According to SevenNet-l3i5 (machine-learned potential), Co4Ga2IrNi (space group No. 166) has an elastic constant C44 of 38.23 GPa, a Poisson's ratio (Hill average) of 0.418, a longitudinal speed of sound in a polycrystal of 4.884 km/s, a transverse speed of sound in a polycrystal of 1.829 km/s and an elastic Debye temperature of 269.9 K.
According to MACE-MPA-0 (machine-learned potential), CoPt (space group No. 129) has an elastic constant C44 of 116.8 GPa, a Poisson's ratio (Hill average) of 0.322, a longitudinal speed of sound in a polycrystal of 5.012 km/s, a transverse speed of sound in a polycrystal of 2.570 km/s and an elastic Debye temperature of 359.4 K.
At the MACE-MPA-0 (machine-learned potential) level, Ni2CuAl4 (space group R3m) shows an elastic constant C44 of 45.21 GPa, a Poisson's ratio (Hill average) of 0.342, a longitudinal speed of sound in a polycrystal of 5.683 km/s, a transverse speed of sound in a polycrystal of 2.783 km/s and an elastic Debye temperature of 389.4 K.
At the r2SCAN meta-GGA level, AuPSr (space group No. 194) shows an elastic constant C44 of 33.57 GPa, a Poisson's ratio (Hill average) of 0.249, a longitudinal speed of sound in a polycrystal of 4.127 km/s, a transverse speed of sound in a polycrystal of 2.386 km/s and an elastic Debye temperature of 276.6 K.
At the MACE-MPA-0 (machine-learned potential) level, InN4PZn2 (space group No. 82) shows an elastic constant C44 of 101.9 GPa, a Poisson's ratio (Hill average) of 0.280, a longitudinal speed of sound in a polycrystal of 6.476 km/s, a transverse speed of sound in a polycrystal of 3.579 km/s and an elastic Debye temperature of 519.4 K.
According to MACE-MPA-0 (machine-learned potential), V2Mn3CoPb2 (space group R3m) has an elastic constant C44 of 29.01 GPa, a Poisson's ratio (Hill average) of 0.343, a longitudinal speed of sound in a polycrystal of 3.727 km/s, a transverse speed of sound in a polycrystal of 1.820 km/s and an elastic Debye temperature of 246.2 K.
According to PET-OMAD-S (machine-learned potential), Nb2Ru3Sn2 (space group No. 160) has an elastic constant C44 of 73.24 GPa, a Poisson's ratio (Hill average) of 0.321, a longitudinal speed of sound in a polycrystal of 5.439 km/s, a transverse speed of sound in a polycrystal of 2.790 km/s and an elastic Debye temperature of 360.6 K.
At the MACE-MPA-0 (machine-learned potential) level, Hf2Co3Ga (space group R-3m) shows an elastic constant C44 of 54.09 GPa, a Poisson's ratio (Hill average) of 0.335, a longitudinal speed of sound in a polycrystal of 4.710 km/s, a transverse speed of sound in a polycrystal of 2.344 km/s and an elastic Debye temperature of 324.5 K.
According to PET-OMat-S (machine-learned potential), AgCo4Ni3 (space group P3m1) has an elastic constant C44 of 55.00 GPa, a Poisson's ratio (Hill average) of 0.316, a longitudinal speed of sound in a polycrystal of 5.467 km/s, a transverse speed of sound in a polycrystal of 2.837 km/s and an elastic Debye temperature of 415.9 K.
According to MACE-MPA-0 (machine-learned potential), Ca2CuNi3SiSn (space group No. 156) has an elastic constant C44 of 21.37 GPa, a Poisson's ratio (Hill average) of 0.277, a longitudinal speed of sound in a polycrystal of 4.608 km/s, a transverse speed of sound in a polycrystal of 2.560 km/s and an elastic Debye temperature of 318.2 K.
At the PET-OMat-S (machine-learned potential) level, Al5Cu4Ni (space group No. 123) shows an elastic constant C44 of 64.36 GPa and a Poisson's ratio (Hill average) of 0.395.
According to DFT (PBEsol), AsIn6P3Sb2 (space group No. 156) has an elastic constant C44 of 21.93 GPa, a Poisson's ratio (Hill average) of 0.304, a Vickers hardness (empirical estimate) of 3.678 GPa, a longitudinal speed of sound in a polycrystal of 4.045 km/s, a transverse speed of sound in a polycrystal of 2.146 km/s and an elastic Debye temperature of 233.0 K.
According to MACE-MPA-0 (machine-learned potential), BaNiC2O6 (space group R-3m) (remark: not the ground state) has an elastic constant C44 of 18.69 GPa, a Poisson's ratio (Hill average) of 0.311, a longitudinal speed of sound in a polycrystal of 5.345 km/s, a transverse speed of sound in a polycrystal of 2.799 km/s and an elastic Debye temperature of 400.7 K.
According to r2SCAN meta-GGA, Al2Fe9Pt (space group No. 164) (in the unit cell of Fe9Al2In) has an elastic constant C44 of 16.80 GPa and a largest spin moment on one atom of 2.887 μB.
At the PET-OMat-S (machine-learned potential) level, SiTi2 (space group No. 140) (in the unit cell of Ti2Ge) shows an elastic constant C44 of 103.6 GPa, a Poisson's ratio (Hill average) of 0.209, a longitudinal speed of sound in a polycrystal of 7.290 km/s, a transverse speed of sound in a polycrystal of 4.420 km/s and an elastic Debye temperature of 572.4 K.
According to MACE-MPA-0 (machine-learned potential), ordered Hg0.4Zn0.6S0.6Te0.4 (space group No. 160) has an elastic constant C44 of 14.44 GPa, a Poisson's ratio (Hill average) of 0.332, a longitudinal speed of sound in a polycrystal of 3.431 km/s, a transverse speed of sound in a polycrystal of 1.722 km/s and an elastic Debye temperature of 192.3 K.
According to PET-OMat-S (machine-learned potential), Ba4Mg8SnBiAs6 (space group I-42m) has an elastic constant C44 of 15.09 GPa, a Poisson's ratio (Hill average) of 0.353, a longitudinal speed of sound in a polycrystal of 3.460 km/s, a transverse speed of sound in a polycrystal of 1.648 km/s and an elastic Debye temperature of 183.8 K.
At the MACE-MPA-0 (machine-learned potential) level, AlTiV (space group No. 107) shows an elastic constant C44 of 82.06 GPa and a Poisson's ratio (Hill average) of 0.335.
According to MACE-MPA-0 (machine-learned potential), Au4CeIn2Y (space group No. 123) has an elastic constant C44 of 20.12 GPa, a Poisson's ratio (Hill average) of 0.380, a longitudinal speed of sound in a polycrystal of 2.945 km/s, a transverse speed of sound in a polycrystal of 1.296 km/s and an elastic Debye temperature of 154.8 K.
According to SevenNet-0 (machine-learned potential), AsGa6N4P (space group No. 156) (remark: doubtful: it relaxed to a cell whose proportions differ from the given one's by over 8%) has an elastic constant C44 of 35.59 GPa, a Poisson's ratio (Hill average) of 0.355, a Vickers hardness (empirical estimate) of 5.297 GPa, a longitudinal speed of sound in a polycrystal of 5.310 km/s, a transverse speed of sound in a polycrystal of 2.519 km/s and an elastic Debye temperature of 345.8 K.
At the PET-OMAD-S (machine-learned potential) level, ordered Cs1.5Na1.5Bi (space group No. 156) shows an elastic constant C44 of 5.70 GPa, a Poisson's ratio (Hill average) of 0.243, a longitudinal speed of sound in a polycrystal of 1.959 km/s, a transverse speed of sound in a polycrystal of 1.141 km/s and an elastic Debye temperature of 107.0 K.
According to vdW-DF2, CuN2Sb (space group No. 122) has an elastic constant C44 of 54.44 GPa, a Poisson's ratio (Hill average) of 0.323, a longitudinal speed of sound in a polycrystal of 5.074 km/s, a transverse speed of sound in a polycrystal of 2.594 km/s and an elastic Debye temperature of 351.6 K.
According to PET-OMat-S (machine-learned potential), BaNbB4 (space group P6/mmm) (on the lattice of CaNbB4) has an elastic constant C44 of 171.4 GPa, a Poisson's ratio (Hill average) of 0.229, a longitudinal speed of sound in a polycrystal of 8.106 km/s, a transverse speed of sound in a polycrystal of 4.807 km/s and an elastic Debye temperature of 722.6 K.
At the PET-OMat-S (machine-learned potential) level, LaYNi4Ga2 (space group P-6m2) shows an elastic constant C44 of 24.04 GPa, a Poisson's ratio (Hill average) of 0.317, a longitudinal speed of sound in a polycrystal of 4.340 km/s, a transverse speed of sound in a polycrystal of 2.246 km/s and an elastic Debye temperature of 289.0 K.